DFT results

Compound, Case, Functional, Remark, "avg. ICOHP (In–O back bonds, intact), after modification, surface In bound to 1 added Cl [eV]"
"initially bare bixbyite In2O3(111), after adsorbing 6.8 HCl per nm²", 1.78 nm² cell, r²SCAN+rVV10, "a rebuilt layer, which a real surface needn't reach; from a provisional projection", -3.48